* the reaction CHC(CF3)O* → CC(CF3)O* + H* on Ru(0001): rev-vdW-DF2 (remark: this method missed its lab check) forward barrier E_a,fwd, referenced to the adsorbed reactant 0.46 eV